Computed values

Formula	Symmetry	Theory	E_f [eV per atom]
Bi₂Lu₃SbO₆	C2/m	SevenNet-0 (machine-learned potential)	-2.42